First-principles data

| Compound | Space group | Theory | Mean distance from the Ta site to its 2 nearest neighbours [Å] |
|---|---|---|---|
| C10H8As3O6Ta | C2, No. 5 | r²SCAN+D3(BJ) | 1.770 |